Simulation summary

MACE-MPA-0 (machine-learned potential) predicts that orthorhombic Mn2CoNi4 (No. 44) has an E_f of 0.00 eV per atom.
EAM (force field) gives orthorhombic Co3Fe (No. 59) (remark: without LO-TO splitting) a maximum zone-center phonon frequency (no LO-TO splitting) of 310 cm^-1.
PBEsol predicts that tetragonal Re3FeCo4 (No. 139) has a density of 15.04 g/cc, an average nearest-neighbor distance of 2.518 angstrom, an a of 3.610 angstrom, a lattice parameter c of 14.41 angstrom and a mean distance between the rhenium site and the 12 closest atoms of 2.562 angstrom.
r2SCAN gives tetragonal V5CoSi2 (No. 115) (+3.6% axial strain along [110] at fixed cross-section) an average nearest-neighbor distance of 2.395 angstrom, a shortest Si nearest-neighbour distance of 2.585 angstrom and a longest Si–neighbour distance in the first coordination sphere of 2.649 angstrom.
r2SCAN+rVV10 predicts that monoclinic Sc5In2N7 (No. 12) (C2/m-type order, 38% pairs of dissimilar atoms) has an electron band mass of 0.48 m0.
TPSS predicts that cinnabar (HgS) (pressurized to 2 GPa) has an electron band mass of 0.64 m0. Experimentally, HgS (β, F-43m) at ambient pressure has an electron mass of 0.028 m_e.
MACE-MPA-0+D3(BJ) (machine-learned potential) predicts that monoclinic Ga2STe2 (No. 12) has a volume of 29.7 Å3/atom.
r2SCAN predicts that tetragonal MgCu2SiSe4 (No. 121) has an elastic constant C13 of 54.33 GPa, an elastic constant C33 of 83.32 GPa, an elastic constant C44 of 35.84 GPa, a VRH Poisson's ratio of 0.327, a v_L (polycrystal) of 4.649 km/s and a transverse elastic wave velocity in the polycrystal of 2.360 km/s.
PBEsol gives MgCdS2 (P-3m1) a bulk modulus B_0 of 79 GPa.
MACE-MPA-0 (machine-learned potential) predicts that rhombohedral ZrNb3CrN5 (No. 160) has an E_f of -0.99 eV per atom.
LDA predicts that rhombohedral KZrS2 (No. 166) has a volume of 21.1 Å3/atom.
PET-OMAD-S (machine-learned potential) predicts that Ti4InSiC2 (P-6m2) has an elastic constant C44 of 103.6 GPa, a VRH Poisson's ratio of 0.218, a v_L (polycrystal) of 7.101 km/s, a transverse elastic wave velocity in the polycrystal of 4.264 km/s and a Debye temperature Θ_D from the average sound velocity of 588.0 K.
SG4 predicts that tetragonal Nb3ZnIn2 (No. 123) (remark: doubtful) has an electronic density of states near the Fermi level (within about 0.2 eV) of 0.380 states/eV per atom.
r2SCAN gives orthorhombic NbIr2Ru (No. 63) (fixed NbIr2Co cell) an electronic density of states near the Fermi level (within about 0.2 eV) of 0.584 states/eV per atom.
r2SCAN predicts that tetragonal Hf8Pt (No. 139) has a volume of 20.8 Å3/atom.
r2SCAN predicts that orthorhombic BaSrZr2O6 (No. 44) (uniaxial [100] strain of -2%) has an a of 5.775 angstrom, a lattice parameter b of 8.319 angstrom, a lattice parameter c of 5.945 angstrom, a density of 5.853 g/cc, an average nearest-neighbor distance of 2.198 angstrom and a shortest O nearest-neighbour distance of 2.080 angstrom.
PBEsol gives tetragonal KAlSe2 (No. 122) a lowest optical-branch frequency at the BZ center (negative for an imaginary mode) of 48.80 cm^-1.
AM05 predicts that tetragonal Fe3AlSiGe (No. 129) (remark: doubtful: it includes the strain energy of another functional's geometry) has an E_f of -0.45 eV per atom.
v2-sregTM predicts that hexagonal Pd5Cu3 (No. 193) has an electronic density of states near the Fermi level (within about 0.4 eV) of 1.125 states/eV per atom.
r2SCAN predicts that tetragonal MnRu2PtNi4 (No. 123) (remark: doubtful) has a μ_orb of the most magnetic element of 0.022 μ_B.
vdW-DF2 gives Ti3Cr2C2N3 (I4mm) (at 4 GPa) (remark: doubtful) a volume of 9.8 Å3/atom.
r2SCAN gives tetragonal CrRh4 (No. 87) (-3% equibiaxial strain in (001), other strain components zero) a magnetic moment per atom of 0.35 Bohr magnetons per atom.
HSE06 gives tetragonal VMo8 (No. 139) (biaxial ε_∥ = +1.6%, (001) plane) a computed bandgap of 0.00 eV.
WC predicts that rhombohedral TcCuF6 (No. 148) (remark: doubtful: the average over energy may be far from the value at the Fermi level itself, and can even change the other way) has an electronic density of states near the Fermi level (within about 0.2 eV) of 1.528 states/eV per atom.